Computed values

Q: What does optPBE-vdW give for ordered AgCl0.5Br0.5 in #122?
A: The average volume per atom is 29.7 Å³ per atom.

Q: What does r2SCAN+D3(BJ)-ATM give for A15 Ta3Pt?
A: The mean density of states in a window of roughly ±0.4 eV centred on EF is 0.954 states/eV per atom.

Q: What does HSE06 give for a (001) slab of Ni-Au compound NiAu (~14 Å thick, outermost Au replaced by Pd) (remark: doubtful)?
A: The vacuum work function is 4.71 eV.

Task: estimate the HISS result for the (10-10) surface of SrSiV2O8 in P-3 (9.2 Å film).
Answer: electron affinity 4.84 eV

Q: What does HSEsol give for the Hf-Rh-Pd-Al compound Hf3RhPd2Al3 in #189?
A: The theoretical E_gap is 0.00 eV.

Task: estimate the HSE06 result for ordered Hf0.75Ti0.25O2 in #71.
Answer: average distance from Hf to its 6 nearest neighbors 2.082 Å

Task: estimate the vdW-DF2 result for PbZnSe2 in P63mc.
Answer: conduction-band effective mass 0.26 m_0

Task: estimate the DD-RSH-CAM result for Bi substituting for Zn in KZnB3O6 in P-1 (1 in 4) (remark: doubtful).
Answer: theoretical widest gap in the density of states around EF 4.255 eV

Q: What does PBEsol give for the strontium niobium oxide Sr3Nb2O8 in #166?
A: The average volume per atom is 15.5 Å³ per atom.

Q: What does HSE06@PBE give for a (100)-oriented surface of tetragonal germanium dioxide (4.4 Å slab)?
A: The valence band maximum below the vacuum level is 9.98 eV.

Q: What does r²SCAN give for the point defect Co_Fe (site 2 of 4) in ordered Ta0.25Nb0.75Fe2 in #160 (1 of 32 replaced)?
A: The mean density of states in a window of roughly ±0.4 eV centred on EF is 0.960 states/eV per atom, the spin polarisation in the vicinity of the Fermi level is 28.87 %, the M_tot per cell is 69.8 μB and the largest atomic spin magnetic moment is 2.535 μB.

Task: estimate the MACE-MPA-0 (machine-learned potential) result for Mg3Zn3B2N6 in I4mm.
Answer: average volume per atom 10.8 Å³ per atom

Task: estimate the r2SCAN+D3(BJ)+SOC result for the copper bismuth selenide Cu3BiSe4 in #31.
Answer: mean density of states in a window of roughly ±0.4 eV centred on EF 0.609 states/eV per atom

Q: What does HSEsol give for the (001) surface of ScSbTe in Pnma (14.5 Å film) (remark: doubtful: this k-mesh is coarse for a metal)?
A: The electron affinity is 4.32 eV.

Q: What does PBEsol give for a (10-10)-oriented surface of barium chromium sulfide BaCrS3 in #194 (22.8 Å slab)?
A: The mean nearest-neighbor separation is 2.501 Å, the extent of the slab's atomic coordinates along the surface normal is 20.88 Å and the shortest interatomic distance d_min is 2.308 Å.

Q: What does BEEF-vdW give for Ba substituting for Ta in Ta2N in P-31m (1 in 18)?
A: The mean density of states in a window of roughly ±0.4 eV centred on EF is 0.374 states/eV per atom.

Q: What does HISS give for a (11-20)-oriented surface of magnesium zinc phosphide MgZn2P2 in #164 (7.8 Å slab)?
A: The valence band maximum below the vacuum level is 5.16 eV.

Q: What does WC give for the point defect In_Y (site 1 of 2) in Y6SiS5 in #12 (1 of 18 replaced) (remark: doubtful: it includes the strain energy of another functional's geometry)?
A: The substitution energy is 3.52 eV.

Task: estimate the HSE06 result for the barium lanthanum gold telluride BaLaAuTe3 in #63.
Answer: theoretical widest gap in the density of states around EF 1.413 eV and theoretical energy gap between occupied and unoccupied states 1.413 eV

Q: What does r²SCAN give for Cu substituting for Zn in Au3Ag2Zn2 in C2/m (1 in 8)?
A: The mean density of states in a window of roughly ±0.4 eV centred on EF is 0.245 states/eV per atom.

Task: estimate the PBEsol result for BaTeS3 in #62.
Answer: median photon energy hν for optical transitions 4.161 eV

Task: estimate the r²SCAN result for Ti substituting for Cr in MgCr2Te4 in I41/amd (1 in 8) (remark: doubtful: it includes the strain energy of another functional's geometry).
Answer: substitution energy -0.81 eV

Q: What does HSE06 give for Y substituting for Sr in BaSrAg2Te2F2 in P4mm (1 in 4) (remark: doubtful: it includes the strain energy of another functional's geometry)?
A: The substitution energy is 1.92 eV.

Q: What does PBEsol give for Ga substituting for Sn in Rh3BSn in I4/mcm (1 in 6)?
A: The substitution energy is 0.05 eV.

Task: estimate the r2SCAN+SOC result for La5YC3Se3 in Cm.
Answer: conduction-band effective mass 0.44 m_0

Task: estimate the r²SCAN result for the point defect Zn_Ni in shandite (Ni3Pb2S2) (1 of 12 replaced).
Answer: a-axis length 5.676 Å, cell length c 13.67 Å, ⟨d⟩ from the doped site to its 2 NNs 2.241 Å and change in average atomic volume 1.907 %

Q: What does SCAN+rVV10 give for the beryllium zinc telluride BeZnTe2 in #8 (remark: doubtful: it includes the strain energy of another functional's geometry)?
A: The formation energy is -0.43 eV atom⁻¹.

Task: estimate the TM result for the lutetium scandium vanadium oxide LuScV3O8 in #8.
Answer: magnetization M 0.38 μB/atom

Q: What does r²SCAN give for SrScAgSSe2 in #63?
A: The formation energy is -1.66 eV atom⁻¹.

Q: What does N12-SX give for a (110)-oriented surface of iridium tin selenide IrSnSe in #14 (8.6 Å slab)?
A: The theoretical E_gap is 0.00 eV.

Q: What does HSE06 give for a (010)-oriented surface of lanthanum gold arsenide La3Au2As4 in #12 (8.4 Å slab) (remark: doubtful: it includes the strain energy of another functional's geometry)?
A: The surface energy per unit area is 0.87 J m⁻².

Q: What does PBEsol give for the point defect B_i× in PdCo7Si2Ge2 in #6 (vs. pure elements, 24 atoms/cell)?
A: The E_form is 1.09 eV.